Calculated properties

Formula	System	Method	Remark	Quadrupole coupling constant C_Q of ¹¹⁵In [MHz]
a-InGaZnO₄ at a low density of 5.24 g/cm³	In atom (bonded to 6 O; to 5 O without the defect; 2.63 Å from the defect) at interstitial H (charge +1; as a hydroxyl; nearest metals In at 2.6 Å, In at 2.7 Å, Ga at 3.0 Å, Ga at 3.1 Å and Zn at 3.1 Å)	HSE06 on r²SCAN geometries	such values missed their lab check, which had only other elements; a learned potential made the glass	-172